Simulation summary

| Compound | System | Theory | Remark | lg(k/s⁻¹) for passage through the transition state at 100 °C | lg(k/s⁻¹) for passage through the transition state at 200 °C | lg(k/s⁻¹) for passage through the transition state at 300 °C | lg(k/s⁻¹) for passage through the transition state at 400 °C |
|---|---|---|---|---|---|---|---|
| amorphous SiO2 with 4.1 OH per nm² | reaction O-H* + O-InCl2* → (O)2InCl* + HCl (later ligand exchange; following O-H* + InCl3 → O-InCl2* + HCl; the grafted In is bonded to one O and one OH of the surface), 1.45 nm² cell | transition-state theory on RPBE//r2SCAN+rVV10 | r2SCAN+rVV10 missed its lab check on barriers; may be largely strain; one patch of a glass that a learned potential made; the saddle may be that of another motion | -5.9 | -1.8 | 0.9 | 2.8 |